Within r2SCAN on HSE06 geometries, Mg on Zn's site next to a vacancy of Zn in wurtzite ZnO [P63mc] (charge 0, spin 1, about C1 symmetry, nucleus: Zn with 4 O at 1.94 to 2.01 Å, 2.01 Å from the atom with the most spin) is found to have a quadrupole coupling eQVzz/h of ⁶⁷Zn of 13.8 MHz and a net spin on the atom (in its Voronoi cell) of 0.011 electrons.